Simulation summary

1. zincblende GaP, Si_Ga-V_Ga, charge +1, spin 3/2, about Cs symmetry, nucleus: P with 4 Ga at 2.36 to 2.37 Å, 3.79 Å from the atom with the most spin: HSE06 (remark: the ground state is unsure; the isotropic part lacks core polarization) smallest-magnitude principal value of the ³¹P hyperfine tensor 6.61 MHz, ³¹P A-tensor principal component of second-largest magnitude 7.00 MHz, largest-magnitude principal value of the ³¹P hyperfine tensor 25.9 MHz